Calculated properties

r²SCAN+rVV10 predicts that the band of the antisymmetric Si-O stretch of O bonded to two Si (mixed with the O-C stretch of CH3 bonded to O; one mode per cell) at the reacting site after the step O-H* + SiPh(OMe)3 → O-SiPh(OMe)2* + MeOH on amorphous SiO2 surface model (OH coverage = 4.1 nm⁻²) (1.5 nm² surface cell) (remark: such values missed their lab check in r2SCAN+rVV10; one small patch, and a learned potential made the glass; the product may have lower forms) has a harmonic normal-mode frequency of 1027 1/cm and a harmonic frequency with H replaced by D of 1031 1/cm.